Calculated properties

Cu2AlGaO4 (P-3m1, No. 164); DFT-PBE; shear modulus (Hill average): 67.83 GPa; Young's modulus (Hill average): 178.1 GPa; elastic constant C11: 250.1 GPa; elastic constant C12: 77.00 GPa; elastic constant C13: 88.21 GPa
Ga2AlSb3 (I-4m2, No. 119); DFT-PBEsol; shear modulus (Hill average): 30.38 GPa; Young's modulus (Hill average): 76.37 GPa; elastic constant C11: 98.17 GPa; elastic constant C12: 20.78 GPa; elastic constant C13: 38.27 GPa
CsAu3Se2 (P-3m1, No. 164); DFT-PBE; shear modulus (Hill average): 2.81 GPa; Young's modulus (Hill average): 7.43 GPa; elastic constant C11: 12.28 GPa; elastic constant C12: 5.98 GPa; elastic constant C13: 5.46 GPa
beta-GaTe; r2SCAN+D3(BJ)-ATM; shear modulus (Hill average): 15.95 GPa; Young's modulus (Hill average): 39.25 GPa; elastic constant C11: 79.86 GPa; elastic constant C12: 19.76 GPa; elastic constant C13: 7.17 GPa
CuAu-ordered InGaP2; PET-OMAD-S (machine-learned potential); shear modulus (Hill average): 34.33 GPa; Young's modulus (Hill average): 88.64 GPa; elastic constant C11: 124.1 GPa; elastic constant C12: 32.09 GPa; elastic constant C13: 54.88 GPa; elastic constant C33: 104.6 GPa
InScSe3 (R-3c, No. 167); SevenNet-l3i5 (machine-learned potential); shear modulus (Hill average): 18.33 GPa; Young's modulus (Hill average): 48.59 GPa; elastic constant C11: 89.07 GPa; elastic constant C12: 43.21 GPa; elastic constant C13: 32.35 GPa; elastic constant C33: 48.95 GPa
MgCr4S6 (R-3, No. 148); PET-OMat-S (machine-learned potential); shear modulus (Hill average): 48.97 GPa; Young's modulus (Hill average): 114.3 GPa; elastic constant C11: 117.6 GPa; elastic constant C12: 25.73 GPa; elastic constant C13: 25.62 GPa; elastic constant C33: 126.0 GPa
SnGeS2 (P4/mmm); DFT-PBEsol (remark: doubtful); shear modulus (Hill average): 37.21 GPa; Young's modulus (Hill average): 93.75 GPa; elastic constant C11: 110.0 GPa; elastic constant C12: 69.69 GPa; elastic constant C13: 13.71 GPa; elastic constant C33: 171.4 GPa